DFT results

DFT (r2SCAN) gives SrGaSn$_{5}$ (C2/m) a mean atomic volume of 31 Å^3/atom. DFT (r2SCAN) gives LiSr$_{3}$OsO$_{6}$ (R$\bar{3}$c) an elastic shear modulus of 57 GPa and a Young's modulus of 146 GPa. hybrid DFT (HSE06) gives MgBe$_{2}$WN$_{4}$ (I$\bar{4}$2m) a calculated bandgap of 4.1 eV. DFT (r2SCAN) predicts that the (001) surface of Nb4WMo2Bi (Pmmm) has a surface energy of 1.9 J/m^2. DFT (r2SCAN) predicts that Zn$_{2}$MoTc$_{2}$N$_{6}$ (Cm) has an elastic shear modulus of 90 GPa and a Young's modulus of 240 GPa. DFT (LDA) predicts that HfMnZn$_{2}$ (P6$_{3}$mc) (compare: mixture) has a volume in the local-density approximation of 14.21 Å^3/atom, a formation energy in the local density approximation of -0.073 eV/atom and a largest atomic magnetic moment in the local density approximation of 2.94 μ_B. r2SCAN+U+rVV10 predicts that Mg$_{4}$Co$_{8}$Si$_{16}$O$_{39}$(OCN)F$_{9}$ (P1) has a mean atomic volume of 12 Å^3/atom. DFT (r2SCAN) gives GaHfN (Cccm) a calculated density of 9.93 g/cm³, an E$_{compound}$ − E$_{competing}$ phases of 71 meV/atom, a cohesive energy (E$_{coh}$) of 5.87 eV/atom and a total DOS at the Fermi energy of 0.26 per eV per atom. DFT (r2SCAN) predicts that Fe4AlGeSi4 (P4/mmm) has a calculated bandgap of 0.0 eV. DFT (r2SCAN) gives KBaNbMoO$_{6}$ (Fddd) an E$_{compound}$ − E$_{competing}$ phases of 0 meV/atom and a total DOS at the Fermi energy of 0.11 per eV per atom. DFT (r2SCAN) gives Ti$_{2}$Nb$_{3}$C (P$\bar{1}$) a total DOS at the Fermi energy of 0.95 per eV per atom. r2SCAN+rVV10 gives PtAlNbO$_{6}$ (Pbcn) a heat of formation of -2.3 eV/atom. r2SCAN+DMFT at 600 K with a fixed double counting predicts that ThFeC (P4$_{2}$/mmc) (double counting: fixed, bands: r2scan, kelvin: 600) has a magnetic-ion contribution to the states at the poorer edge of the DMFT gap (0 if there is no gap or a wide band sets it) of 0.00 %. DFT (r2SCAN) predicts that Ti3Cr2MnGe3 (Amm2) has a heat of formation of -0.5 eV/atom. r2SCAN+rVV10 predicts that SnMoN$_{2}$ (Pbca) has a magnetization M of 0.0 μB/atom. DFT (r2SCAN) gives PaNiAg$_{4}$ (P2/m) a mean atomic volume of 18 Å^3/atom. hybrid DFT (HSE06) gives ordered As$_{2}$Se$_{1.5}$S$_{1.5}$ (P31m) a calculated direct band gap of 2.14 eV and a bandgap calculated with spin–orbit coupling (SOC) of 1.91 eV. Experimentally, As2Se1.5S1.5 (amorphous) has an optical gap of 2.0 eV. DFT (r2SCAN) gives a (20$\bar{2}$1)-oriented surface of TaReB$_{4}$ (P$\bar{6}$m2) a surface energy of 3.2 J/m^2. DFT (r2SCAN) predicts that Al$_{3}$B$_{2}$ (Pn$\bar{3}$m) has a heat of formation of 0.3 eV/atom. DFT (r2SCAN) predicts that ordered Ta$_{2.5}$Nb$_{0.5}$C$_{2}$ (C2/m) has a heat of formation of -0.6 eV/atom. DFT (PBEsol) predicts that a (011)-oriented surface of UTi (Pmma) has a surface energy of 2.5 J/m^2. hybrid DFT (HSE06) predicts that BiRuO$_{4}$ (P1) has a heat of formation of -1.0 eV/atom. DFT (HSE06) gives InMoO3 (R32) (start: HSE06) an E$_{g}$ (HSE06 starting point for G₀W₀) of 1.86 eV. r2SCAN+U predicts that NiPd2O3 (R-3m) has a mean atomic volume of 12 Å^3/atom. DFT (PBEsol) predicts that Na2Cd2OTe2 (I4/mmm) has a heat of formation of -0.8 eV/atom. DFT (r2SCAN) gives AgNbN2 (R-3m) a mean atomic volume of 13 Å^3/atom. DFT (r2SCAN) gives BaHgGe$_{2}$O$_{6}$ (C2/c) a calculated bandgap of 3.0 eV. DFT (r2SCAN) predicts that TaMoMn$_{2}$ (Fm$\bar{3}$m) has a magnetization M of 0.0 μB/atom. DFT (r2SCAN) gives a (10$\bar{1}$1)-oriented surface of PaSc$_{3}$OsPt$_{3}$Sb$_{4}$ (R3m) a surface energy of 1.3 J/m^2. r2SCAN+rVV10 predicts that Cu2Zn3S4 (P21) has a magnetization M of 0.0 μB/atom. DFT (r2SCAN) predicts that Pt$_{4}$Ge (Cmmm) has a mean atomic volume of 16 Å^3/atom. DFT (r2SCAN) gives Fe2Al5Ge3 (Cmc21) a magnetization M of 0.0 μB/atom.